Simulation summary

compound, space group, case, functional, surface energy γ [J m⁻²], experiment
tetragonal AcFeNiGe2(0 0 1) surface, I-4m2, -, r²SCAN, 1.16, -
Rh2O3(II)-type alumina(2 0 1) surface, -, -, r²SCAN, 1.70, Al2O3 (phase not stated): mean surface energy = 0.905 J/m² (polycrystal)
cubic MoMn(3 1 1) surface, Fd-3m, -, GGA-PBEsol, 3.04, -
trigonal SrCaAu2As2(10-12) surface, P-3m1, -, r2SCAN+rVV10, 0.88, -
Heusler TiMnCo2, Fm-3m, (331) surface, r²SCAN, 2.67, -
V3PdAu2, C2/m, (001) surface, r²SCAN, 1.54, -
orthorhombic MgHf2O5(0 0 1) surface, Cmcm, -, r²SCAN, 1.19, -
orthorhombic Mn2CrS3(1 0 0) surface, Ibam, -, r²SCAN, 0.42, -